{"formula": "V3Pb", "sg": "P63/mmc", "case": "(0001) in-plane biaxial strain of -0.5%", "xc": "DFT-LDA", "electronic DOS in a window of about ±0.2 eV centered on the Fermi energy [states/eV per atom]": 1.423}